DFT results

formula, symmetry, theory, result
Al2 Ga1 N6 Sc3, No. 164, PBEsol, ΘD (elastic) 832.1 K
F6 Li1 Lu1 Rb2, No. 225, HSE06, calculated band gap 9.06 eV